Computed values

PET-MAD-S 1.6 (machine-learned potential) run on V4CuRe3As4 [I4mm] (remark: doubtful: the cell and its end members may not have kept one structure) finished: ΔH_mix relative to VCuAs (P4/nmm) and VReAs (P4/nmm) = 15.63 meV atom⁻¹
PET-MAD-S 1.6 (machine-learned potential) run on V2ReCuAs2 [Imma] (remark: doubtful: the cell and its end members may not have kept one structure) finished: ΔH_mix relative to VCuAs (P4/nmm) and VReAs (P4/nmm) = -17.72 meV atom⁻¹